First-principles data

1. Al substituting for Co at the Σ11 (113)[1-10] symmetric tilt grain boundary in fluorite CoSi2, substituting for Co 1.3 Å from the boundary plane, one solute atom per 0.94 nm²: r²SCAN (remark: not checked against measurements) solute segregation energy, referenced to a substitutional site in bulk CoSi2 (negative values favour segregation) -0.75 eV